Computed values

K2PdS2 (Cmc21), (010) surface, 17.2 Å film by DFT-r2SCAN => ionization potential 3.22 eV
Ba2Ti3Se8 (C2/m) by DFT-r2SCAN => calculated minimum vertical band gap 0.637 eV
PbN3Cl (P2_1/m), neutral N monovacancy (V(N)) (site 3 of 3), 40-atom supercell, elemental reference states by r2SCAN+rVV10 => E_f 0.33 eV
Pt2Te3 (R-3m), Sb substituting for Pt (Sb(Pt)) (next to 3 Pt and 3 Te), 1 out of 16 by optB88-vdW (remark: doubtful: it includes the strain energy of another functional's geometry) => energy of substitution 1.22 eV
(001) HfAs surface (Cmcm), 10.9 Å slab by HSE12s (remark: doubtful: it includes the strain energy of another functional's geometry) => surface formation energy 1.92 J m⁻²
Ir (I4/mmm), Sc at a substitutional site (Sc(Ir)), 1 out of 36 by PET-OMat-S (machine-learned potential) => energy of substitution -2.00 eV
(11-20) CaZnSbH surface (R3m), 8.6 Å slab by BLYP+D3(BJ) => surface formation energy 0.92 J m⁻²
Ta3MnRu2 (P4/mmm), (110) surface, 6.4 Å film by r2SCAN+rVV10 => density of states within about 0.2 eV of the Fermi energy 0.760 states/eV per atom
Sc2Au3In (P-3m1), neutral Sc on the In site (Sc(In)), 36-site supercell by DFT-r2SCAN => density of states within about 0.4 eV of the Fermi energy 0.501 states/eV per atom
Ag2HgGeTe4 (I-4), Tl substituting for Hg (Tl(Hg)), 1 out of 4 by DFT-PBEsol => energy of substitution 0.44 eV
(100) KAuSe surface (Cmcm), 9.7 Å slab by DFT (LDA) => ionization potential 4.55 eV
Na2LiAu3C6 (R32) by DFT-PBEsol (remark: doubtful) => direction-averaged hole mass mh (harmonic mean) 0.862 m_e
(100) Fe2CoPdNi2 surface (C2/m), 3.8 Å slab by DFT-r2SCAN => surface formation energy 2.26 J m⁻²
(11-20) Ru2NiCu5 surface (P3m1), 5.1 Å slab by DFT-HSE06 => calculated bandgap 0.00 eV
(101) PtTe surface (P4_2/mmc), 3.4 Å slab by HISS => E_vac − EF 5.89 eV
chalcopyrite CdGeAs2 (I-42d), Ag substituting for Ge (Ag(Ge)), 1 out of 8 by DFT-r2SCAN => energy of substitution 2.03 eV
(11-20) GaAl3As3Sb surface (P3m1), 4.1 Å slab by HISS => ionization potential 6.21 eV
ZrZn3 (P63/mmc), neutral Zn vacancy, 24-atom cell, Zn-rich by DFT (LDA) (remark: doubtful: it includes the strain energy of another functional's geometry) => E_f 1.77 eV
GeCr2VSe6 (R3) by PBEsol+DMFT => largest long-lived d-shell local moment in the paramagnetic state 3.274 μ_B, max. instantaneous d moment 3.498 μ_B
MnFe (P-6m2), Cr substituting for Fe (Cr(Fe)), 1 out of 18 by AM05 => density of states within about 0.4 eV of the Fermi energy 1.213 states/eV per atom
NbWS3Se (P3m1), neutral Se vacancy (site 1 of 2), 48-atom cell by rVV10 => density of states within about 0.4 eV of the Fermi energy 0.445 states/eV per atom
(11-20) AlB2-type BaGa2 surface, 4.4 Å slab by vdW-DF-cx (remark: doubtful: it includes the strain energy of another functional's geometry) => surface formation energy 0.88 J m⁻²
Mn3Si2Te6 (P-31c), neutral Te on the Si site (Te(Si)), 44-site supercell by HISS (remark: not the ground state) => calculated HOMO-LUMO energy gap ΔEHL 0.043 eV, net spin magnetic moment per cell 60 μ_B, highest spin moment of any atom 4.738 μ_B
Mg3La3Cu3As5P (P31m) by AM05 (remark: doubtful: it includes the strain energy of another functional's geometry) => formation energy -0.83 eV atom⁻¹
U3Al2Si3 (I4cm), Nb substituting for U (Nb(U)) (10-fold site), 1 out of 12 by MS0 (remark: doubtful: it includes the strain energy of another functional's geometry) => energy of substitution -1.32 eV
Fr2NiCl6 (Fm-3m), (110) surface, 7.3 Å film by r2SCAN+rVV10 => electron affinity χ 5.85 eV
Ca4Pd4As3P (Fmm2) by PET-OMat-S (machine-learned potential) => Hill shear modulus 22.57 GPa, VRH Young's modulus 60.42 GPa, highest Γ-point phonon frequency of the simulation cell 322.6 1/cm, enthalpy of mixing ΔH_mix from the P-6m2 end members CaPdAs and CaPdP 1.784 meV atom⁻¹, Poisson's ratio (Voigt–Reuss–Hill average) 0.338, polycrystalline longitudinal elastic wave velocity vl 4.127 km s⁻¹
SnPbSi6C4Ge4 (Amm2) by DFT-HSE06 (remark: doubtful: it includes the strain energy of another functional's geometry) => formation energy 0.42 eV atom⁻¹
LaCo3Ga2 (P6/mmm) by DFT-r2SCAN => cell parameter a 8.978 Å, c lattice constant 4.009 Å [expt.: a = 8.892, c = 4.176 Å (HoNi2.6Ga2.4 type)]
YbAl3, thin film exposing the (311) face, thickness of about 8 Å, with substitution of the outermost Al by Pb by DFT-r2SCAN => E_vac − EF 3.66 eV
(110) PdAuIn2 surface (Fm-3m), 9.4 Å slab by rev-vdW-DF2 (remark: doubtful: it includes the strain energy of another functional's geometry) => surface formation energy 0.66 J m⁻²
TiNb3Co8Al4 (Pm-3m) by rSCAN => net spin moment 0.44 μB/atom